First-principles data

1. germanium (Ge), Si on a lattice site (Si_Ge), at the measured lattice, charge 0, Td symmetry, local vibrational mode: the only one, 3-fold degenerate: r2SCAN mode kinetic energy fraction on the defect Si 0.79, maximum kinetic energy distribution (KED) fraction among the 4 germanium atoms 2.41 Å from the defect's silicon 0.05, fraction of the mode's kinetic energy on a Ge atom 2.41 Å from the defect's Si atom (2nd largest fraction among 4 such atoms) 0.05, 3rd highest kinetic energy distribution (KED) fraction among the 4 germanium atoms 2.41 Å from the defect's silicon 0.05, 4th largest fractional contribution to the mode kinetic energy among the 4 Ge neighbours 2.41 Å away from the Si of the defect 0.05
2. orthorhombic nickel monosilicide (NiSi) [Pnma], Al–O complex, with Al substituting for Si and O sitting off-center in the Ni vacancy,, isostructural with MnP, 96 atomic sites per supercell: r2SCAN pair separation r(Al–O) for the most stable structure identified 1.85 Å
3. ferroelectric orthorhombic phase of ZrO2 with 6.25% Ce on cation sites, the dopants filling neighbouring cation layers perpendicular to [010] one after another, mechanically free, Zr30Ce2O64 cell, monodomain, long axis as 1, polarization as 3, sign of P taken from the fluorite reference: PBEsol (remark: not checked against measurements) C11 354 GPa, C22 369 GPa, C33 355 GPa, C23 126 GPa, C13 113 GPa, C12 145 GPa
4. wurtzite Al0.67Sc0.33N with Y on 16.7% of the cation sites, (0001) film at -2% biaxial strain, one quasi-random Al24Sc16Y8N48 cell: r2SCAN+rVV10 average effective coordination number of N 3.6, average bond length of N 1.979 Å